DFT results

Task: estimate the HSE result for interstitial Ni in monoclinic HfO2 in P21/c (charge +2).
Answer: Ni-O bond length (2 nearest O atoms) 1.85 angstrom, Ni–O bond-stretching stiffness for each of the 2 O atoms closest to Ni 11.7 eV/Å², nickel–oxygen separation for the 3rd to 4th closest neighbouring oxygen atoms 1.85 angstrom, Ni–O bond-stretching force constant k (3rd–4th closest O atoms) 12.4 eV/Å², Ni-Hf bond length (2 nearest Hf atoms) 2.51 angstrom and Ni–Hf bond-stretching stiffness for each of the 2 Hf atoms closest to Ni 7.1 eV/Å²